Calculated properties

At the r2SCAN+rVV10 level, orthorhombic C<sub>2</sub>H<sub>5</sub>Li<sub>2</sub>NO<sub>6</sub>S in Pna2<sub>1</sub>, #33 shows an average Li vibrational frequency ω<sub>av</sub> of 434 cm^-1, an average C vibrational frequency ω<sub>av</sub> of 904 cm^-1, an average O vibrational frequency ω<sub>av</sub> of 499 cm^-1, an average N vibrational frequency ω<sub>av</sub> of 721 cm^-1, an average H vibrational frequency ω<sub>av</sub> of 1752 cm^-1 and an average S vibrational frequency ω<sub>av</sub> of 682 cm^-1.